DFT results

According to r²SCAN + T-matrix and Boltzmann transport, an As atom occupying a Ga lattice site in rhombohedral ZnInGaO4 in R3m, no. 160 (ordered model, charge q = 0, n_def = 1×10²⁰ cm⁻³) (remark: this method missed its lab check; the real, disordered material conducts heat much less well; rough, as an atom is too loosely held to be harmonic) has an average mass-only phonon-defect scattering rate at 1.5 THz of 0.0032 ns⁻¹.

According to PBEsol, an isolated Pt atom adsorbed at the B-type ledge of Hf(0001) (triangular microfacet geometry) (remark: the same calculation in r2SCAN+rVV10 missed its lab check on barriers) has an E_d on the upper terrace (hop mechanism) of 0.325 eV, an energy barrier for hops parallel to the step, at its lower edge of 0.193 eV, an interlayer hopping barrier E_a, upper step edge → lower terrace of 1.557 eV, a Schwoebel barrier for hopping over the step edge (descent saddle less terrace saddle) of 1.197 eV, an exchange barrier for interlayer transport down the step, measured from the upper-edge site of 0.679 eV and an additional step-edge barrier for exchange descent, taken as descent saddle energy minus terrace saddle energy of 0.319 eV.